Compound & Symmetry & Theory & Result \\
\hline
BaIn₆Ga₂ & P4/mmm, #123 & r²SCAN & interband ε_2 at 3 eV 11; interband ε_2 at 5 eV 2.1 \\
LaScO2S & P4mm & r2SCAN shifted to the HSE06 gap & n_∞ 2.12; high-frequency dielectric constant ε_∞ 4.48; 589 nm refractive index 2.18; long-wavelength refractive-index anisotropy 0.004; Δn(589 nm) 0.010; reciprocal dispersive power 26 \\
SrPd₈Ga₄ & I4/mmm, #139 & r²SCAN & Pd 4d electron count per atom (filled states) 9.4; centroid of the occupied Pd 4d PDOS (E_F = 0) -2.98 eV; Ga 4s electron count per atom (filled states) 1.1; centroid of the occupied Ga 4s PDOS (E_F = 0) -7.30 eV; Ga 4p electron count per atom (filled states) 2.2; centroid of the occupied Ga 4p PDOS (E_F = 0) -3.87 eV \\
Y₅P₄Se & C2/m, #12 & r²SCAN & volume-normalised absorption cross-section of a small spherical particle in water over 400–700 nm 9.6 μm²/μm³; volume-normalised absorption cross-section of a small spherical particle in water over 700–1350 nm 11 μm²/μm³ \\
Na₁₅Pb₄ & I4̄3d, #220 & r²SCAN & d ln M/d ln V 2.38; bulk modulus −V(∂P/∂V) 14.6 GPa \\
SrPd2Sn4 & Pnma & r²SCAN & Pd 4d electron count per atom (filled states) 9.3; centroid of the occupied Pd 4d PDOS (E_F = 0) -3.54 eV; Sn 5s electron count per atom (filled states) 1.6; centroid of the occupied Sn 5s PDOS (E_F = 0) -7.27 eV; Sn 5p electron count per atom (filled states) 2.7; centroid of the occupied Sn 5p PDOS (E_F = 0) -3.14 eV \\
PbMgS₂ & R3̄m, #166 & r2SCAN + SOC & spin splitting of the valence band 0.00 meV; valence-band spin-splitting strength α_v 0.00 eV Å; conduction band spin-splitting energy 0.00 meV; conduction-band spin-splitting coefficient α 0.00 eV Å \\
MnRuPtAl & F4̄3m, #216 & r²SCAN & Fermi-level DOS including spin-orbit effects 0.33 per eV per atom; cohesive energy per atom with spin-orbit coupling (SOC) 5.23 eV/atom \\